According to r2SCAN, the (101) surface of HfTi2Pd4Sb4 (I-42m) (ending in Sb over Pd and, on the other side, ending in Pd over TiSb) has an average surface energy of 1.30 J/m² and an average tensile surface stress (τ$_{11}$ + τ$_{22}$)/2 of 1.3 N/m.